TiRhCoGa (F-43m) by GGA-PBEsol (remark: not the ground state) -> formation energy -0.7 eV atom⁻¹
TiMo2TaSi4 (Pmm2), -1.2% (100) biaxial strain by DFT-LDA -> calculated VBM–CBM gap 0.0 eV
GaSc2N3 (Cmcm), Cmcm site ordering, fraction of unlike pairs = 44% by GGA-PBEsol -> V/N 12 Å³/atom
NbSn4S6Se4 (P3m1), shear strain of +1.2% between the [11-20] and [1-100] directions by DFT-LDA -> mean density of states in a window of roughly ±0.4 eV centred on EF 0.197 states/eV per atom
V10Ru (C2/m) by HSE -> formation energy -0.2 eV atom⁻¹
YZrNO2 (I2_12_12_1) by r²SCAN -> direction-averaged hole mass mh (harmonic mean) 1.055 m_0
SmMn2Ga2 (I4/mmm) by SevenNet-0 (machine-learned potential) (remark: not the ground state) -> lowest optical-branch frequency at the BZ center (negative for an imaginary mode) 96.93 cm-1
Ba2SrCu3As3 (R32), +1% uniaxial strain along [11-20] by HSE (remark: doubtful) -> calculated minimum direct band gap 0.620 eV
Pt2S2SeTe (P1), P1 order with 58% unlike pairs by rev-vdW-DF2 -> D_calc 8.857 g/cm^3, average nearest-neighbor distance 2.478 angstrom, a 6.278 angstrom, lattice constant b 6.339 angstrom, lattice parameter c 7.513 angstrom
Lu2Cu2SrPbS6 (Amm2), uniaxial strain ε = -1.5% along [100] by r²SCAN -> elastic strain energy 1.648 meV atom⁻¹, uniaxial stress (+ tensile, − compressive) -1.699 GPa
Fe5Sn2Si (Cmmm), +3% uniaxial strain along [010] by PBEsol+DMFT (remark: not the ground state) -> maximum long-time d-shell magnetic moment in the paramagnetic phase 2.277 Bohr magnetons, largest unscreened (instantaneous) d-shell local moment 2.561 Bohr magnetons
InGa3Al3Sb7 (R3m) by HSE03+SOC -> V/N 30 Å³/atom
C10H2CuF12O4 (P-1), at 3 GPa by rVV10 -> lowest optical-branch frequency at the BZ center (negative for an imaginary mode) 45.84 cm-1
Cs2InBiI6 (Fm-3m), -1.5% biaxial strain in the (111) plane by TPSSh -> calculated VBM–CBM gap 0.9 eV
ordered InP0.875Sb0.125 (P-4m2), constrained to the In8As7Sb lattice by r²SCAN -> average nearest-neighbor distance 2.647 angstrom, mean bond length between the P site and its 4 nearest neighbours 2.649 angstrom
plutonium dodecaboride (Fm-3m) by DFT-LDA -> mean density of states in a window of roughly ±0.4 eV centred on EF 0.290 states/eV per atom, spin polarisation near the Fermi level 31.19 %, maximum site-projected spin moment 4.173 Bohr magnetons
La2CoPt3Ge4 (P-4m2), ferromagnetic order by optB86b-vdW -> magnetization M 0.1 μB per atom
Co5Ag3 (Pmm2) by GGA-PBEsol -> formation energy 0.4 eV atom⁻¹
AgIn3P2Te2 (P-4m2) by r²SCAN -> formation energy -0.3 eV atom⁻¹
Ga2B4N5As (P3m1) by OFR2 -> calculated VBM–CBM gap 0.0 eV
Ni5Cu2 (Immm) by r²SCAN -> formation energy 0.0 eV atom⁻¹
Ge2TiCl7F (Cm) by r2SCAN+rVV10 -> V/N 24 Å³/atom
La2SnBr2 (R-3m) by rVV10 -> formation energy -1.6 eV atom⁻¹
BaAuAg (C2/m) by TM -> mean density of states in a window of roughly ±0.2 eV centred on EF 0.397 states/eV per atom
HoIn2O4Cl (P4/mmm) by HSE -> V/N 16 Å³/atom
V3Cr4 (R-3), +0.5% uniaxial strain along [0001] by MACE-MPA-0 (machine-learned potential) -> V/N 12 Å³/atom
In8AlGaP6Sb4 (C2) by HSE03+SOC -> calculated minimum direct band gap 0.350 eV
C14H4Br10 (P-1), pressure: 2 GPa by rVV10 -> calculated minimum direct band gap 2.211 eV
Ag4AlGaB2S8 (C2) by GGA-PBEsol -> formation energy -0.5 eV atom⁻¹
Ni4Ag3 (I4/mmm) by PET-OMat-S (machine-learned potential) -> VRH shear modulus G 43.72 GPa, Hill Young's modulus EH 118.2 GPa, elastic stiffness c11 194.8 GPa, elastic stiffness c12 86.79 GPa, elastic stiffness c13 122.7 GPa, elastic stiffness c33 148.6 GPa
Cs2ScI5 (P4/mmm) by optB86b-vdW (remark: doubtful) -> average electron effective mass 3.01 m_0
HfZr4MoSi4 (P4/m), constrained to the HfTi4MoSi4 lattice by DFT-LDA -> calculated VBM–CBM gap 0.0 eV